Calculated properties

YCuZn4 (R3m) by r²SCAN -> softest optical mode frequency at q = 0 (negative if unstable) 74.05 cm-1